Simulation summary

| compound | space group | case | theory | remark | result | experiment |
|---|---|---|---|---|---|---|
| W6Re | #12 | vanadium on the tungsten site (next to 2 Re and 6 W), 4.17% V | PBEsol | - | DOS within ~0.4 eV of E_F 0.609 states/eV per atom | - |
| FeSi-type PtAl (110) surface | - | 3.4 Å film | PBEsol | - | DOS within ~0.2 eV of E_F 0.597 states/eV per atom | - |
| Mg2Si | #225 | - | LDA | - | bulk modulus K 60 GPa | bulk modulus 57 GPa |
| InAlPAs | #156 | under +1% of biaxial strain in the (0001) plane (on the ordered crystal's own axes) | PBEsol | - | lattice parameter a 4.119 angstrom; lattice constant c 6.654 angstrom | - |
| PtPdCo2 (110) surface | #47 | 4.4 Å film | PBE | - | work function φ 5.1 eV | - |
| CdGeSe3 | #160 | - | r²SCAN | - | DOS within ~0.2 eV of E_F 0.548 states/eV per atom | - |
| WMoS3Se | #8 | two-dimensional (2D) nanosheet, 3 layers | PBE+D3(BJ) | doubtful | IP 5.6 eV | - |
| Y2ScInN4 (11-20) surface | #160 | 5.0 Å film | PET-MAD-S 1.6 (machine-learned potential) | - | surface formation energy 2.5 J/m^2 | - |
| CoFe (100) surface | #65 | 5.6 Å film | MEAM (force field) | - | surface formation energy 2.5 J/m^2 | - |
| Cd3ZnSe3Te | #156 | - | PBEsol | - | lattice parameter a 4.300 angstrom; lattice constant c 14.08 angstrom | - |
| CdS | - | (11-20) slab, about 8 Å thick, with Te for the outermost S | PBEsol | - | IP 5.7 eV | - |
| Ta2W2Mo (010) surface | #8 | 9.0 Å film | r²SCAN | - | computed band gap 0.0 eV | - |